According to r2SCAN+U, Y₃VO₆ [R3̄] (remark: the magnetic order is undecided) has a highest magnetic moment on any atom of 1.59 μ_B, a spontaneous magnetization of 0.17 T and a min(E_non-FM) − EFM of 0.0 meV per magnetic atom. At the DFT-PBEsol level, a (101̄1)-oriented ScOsGe surface [P6̄2m] shows a surface energy σ of 2.14 J m-2.